Simulation summary

| Crystal | Space group | Theory | Calculated minimum direct energy gap [eV] | Direction-averaged hole mass mh (harmonic mean) [m0] |
|---|---|---|---|---|
| tetragonal CuZnHgBTe4 | I-4 | hybrid DFT (HSE06) | 1.107 | 0.220 |